PBEsol run on Sc₂Ni₄BCSi₂ (#38) finished: mean atomic volume = 11 Å^3/atom
mBEEF run on Sc₄Al₂CN (#164) finished: mean atomic volume = 17 Å^3/atom
PET-MAD-S 1.6 (machine-learned potential) run on CsRb₂InBr₄ (#10), +3.6% uniaxial strain along [010] finished: mean atomic volume = 42 Å^3/atom
PBEsol run on Er₂Ni₂Al (#71) finished: mean atomic volume = 18 Å^3/atom